Computed values

compound; system; theory; remark; result
unmodified molybdenum (110); ordered monolayer of the phosphonic acid C7H9O3P (R-PO(OH)2 → RPO3H* + ½ H2, R = benzyl), surface density 4.77 molecules per nm², 2 in each cell; rev-vdW-DF2; "this kind of calculation missed its lab check; such tilts were far too large"; average angle between the molecular tails and the surface normal 40 degrees
Si(111) with one H bonded to every outermost Si atom; etch step (*Si)3Si(OH) + OH(g) → Si-O-Si, with the radical bridging the two atoms whose bond has parted (OH• breaking the Si-Si back bond), cell area 1.15 nm²; r2SCAN+rVV10; its electronic state is in doubt; ZPE correction to the reaction energy (separated reactants → product) 0.16 eV
CoCl on the Co/Si-terminated (100) surface of CoSi at an initial Cl coverage of 8.5 atoms nm⁻²; A = 1.17 nm²; r2SCAN+rVV10//rev-vdW-DF2; "the same calculation in rev-vdW-DF2 missed its lab check on clean surfaces; the surface itself rearranges; the energy of spin polarization is rev-vdW-DF2's; the layer rearranges into a higher form than its reference, and a lower one may exist; an adsorbed state may be short-lived; the slab's lower magnetic state isn't used"; ΔE_ads relative to the clean surface (positive = weaker adsorption) 1.87 eV
vacant O site near the boundary between non-crystalline SiO2 and non-crystalline InGaZnO4 (model 2); depth in a-InGaZnO4 = 0.5 Å, relative to interface 1; HISS; "one site in one model; a metastable level in HSE06; the glass itself may hold the carrier; includes a wider rearrangement of the stack; the carrier is trapped on other atoms nearby; the same calculation in HSE06 missed its lab check"; -1/-2 trap level above the valence band edge of amorphous InGaZnO4 3.14 eV